Task: estimate the DFT-r2SCAN result for rhombohedral F6ZnZr [R-3].
Answer: EFG tensor eigenvalue V_zz for Zn -0.26 ×10²¹ V/m², zinc electric field gradient (EFG) asymmetry parameter 0.00, magnitude of the Zn quadrupole coupling constant 0.771 MHz, highest NQR transition frequency for Zn 0.231 MHz, EFG tensor eigenvalue V_zz for Zr -0.59 ×10²¹ V/m² and zirconium electric field gradient (EFG) asymmetry parameter 0.00

Task: estimate the r2SCAN+rVV10 result for KBiGeS4 [P21/c].
Answer: calculated band gap 2.11 eV

Q: What does r2SCAN + SOC give for KAuTe2 [P4/mbm]?
A: The spin-splitting energy ΔE (VB) is 0.00 meV, the valence-band spin-splitting coefficient α is 0.00 eV Å, the spin splitting of the conduction band is 0.00 meV and the k-linear conduction-band spin-splitting coefficient is 0.00 eV Å.

Q: What does DFT-r2SCAN give for orthorhombic B7MnTa3 [Cmcm]?
A: The σ_abs/V for a small spherical nanoparticle in water at λ = 400–700 nm is 14 μm²/μm³ and the σ_abs/V for a small spherical nanoparticle in water at λ = 700–1350 nm is 3.6 μm²/μm³.

Task: estimate the DFT-r2SCAN result for triclinic BCe3O3S3 [P-1].
Answer: electron effective mass m_n* (density of states) 1.0 m₀, effective density of states in the conduction band at room temperature 2.5e+19 cm⁻³, separation between the lowest conduction band and the next one of the same spin 0.25 eV, energy of the opposite-spin conduction band minimum above the CBM 0.14 eV, density-of-states mass m_d* for holes 22 m₀ and effective density of states in the valence band at room temperature 2.5e+21 cm⁻³

Task: estimate the DFT-HSE06 result for CsNa2Sn2Cl7 [Imm2].
Answer: calculated band gap 2.26 eV

Task: estimate the DFT-r2SCAN result for In7Ga2Sn2 [C2/m].
Answer: unscreened free-carrier plasma energy ħω_p 7.54 eV, minimum unscreened ħω_p over polarizations 6.57 eV, first (lowest) plasmon energy 11.78 eV, quasi-static Q_LSPR (−ε_1/ε_2) at 633 nm 2.1, solar absorptance of an opaque sample 12 % and light transmittance τ_v of a 10 nm layer 13 %

Task: estimate the DFT-r2SCAN result for La8RuRh2 [C2/m].
Answer: La 5d PDOS per atom integrated over occupied states 2.1, mean energy of the filled lanthanum 5d states measured from the Fermi level -1.54 eV, La 4f PDOS per atom integrated over occupied states 0.2, mean energy of the filled lanthanum 4f states measured from the Fermi level -1.78 eV, Ru 4d PDOS per atom integrated over occupied states 7.4 and mean energy of the filled ruthenium 4d states measured from the Fermi level -2.32 eV

Q: What does r2SCAN+rVV10 give for trigonal I6MgPu [P-31m]?
A: The magnitude of the I quadrupole coupling constant is 364 MHz and the highest NQR transition frequency for I is 99.0 MHz.

Q: What does DFT-r2SCAN give for La2Zn5In [Cmcm]?
A: The interband part of Im ε(ω) at a photon energy of 0.5 eV is 80, the interband part of Im ε(ω) at a photon energy of 0.75 eV is 50, the interband part of Im ε(ω) at a photon energy of 1 eV is 34, the interband part of Im ε(ω) at a photon energy of 1.25 eV is 31, the interband part of Im ε(ω) at a photon energy of 1.5 eV is 29 and the interband part of Im ε(ω) at a photon energy of 2 eV is 20.

Task: estimate the DFT-r2SCAN result for tetragonal Al3Ba2Zn5 [P-4m2].
Answer: Ba 5p PDOS per atom integrated over occupied states 6.0, mean energy of the filled barium 5p states measured from the Fermi level -13.38 eV, Zn 3d PDOS per atom integrated over occupied states 10, mean energy of the filled zinc 3d states measured from the Fermi level -7.32 eV, Al 3p PDOS per atom integrated over occupied states 2.8 and mean energy of the filled aluminum 3p states measured from the Fermi level -2.44 eV

Q: What does DFT-r2SCAN give for tetragonal AuTi2W [P4/mmm]?
A: The ε_1 at 633 nm is 5.4 and the absorptive part ε_2 of the complex permittivity for 633 nm light is 29.

Task: estimate the r2SCAN+rVV10 result for monoclinic Cl6K5Na [C2/m].
Answer: average electron effective mass 0.45 m₀

Q: What does DFT-r2SCAN give for monoclinic AgAuSe2 [P2_1/c]?
A: The ω_p is 2.05 eV, the r.m.s. Fermi speed is 3.87 ×10⁵ m/s, the ρ_0λ product is 48.4 ×10⁻¹⁶ Ω m², the minimum plasma frequency is 1.19 eV, the largest principal plasma frequency is 3.09 eV and the figure of merit ρλ along the optimal transport axis is 22.6 ×10⁻¹⁶ Ω m².

Q: What does DFT-r2SCAN give for tetragonal HfSb2 [P4/nmm]?
A: The Hf 5d PDOS at E_F (states/eV/Hf atom) is 0.42, the Sb 5s PDOS at E_F (states/eV/Sb atom) is 0.034 and the Sb 5p PDOS at E_F (states/eV/Sb atom) is 0.28.

Q: What does DFT-r2SCAN give for HgCr4Se8 [F-43m]?
A: The absolute local spin moment on Cr including SOC is 2.83 μB, the absolute local spin moment on Se including SOC is 0.21 μB and the net μ_spin (SOC) is 10.22 μB per formula unit.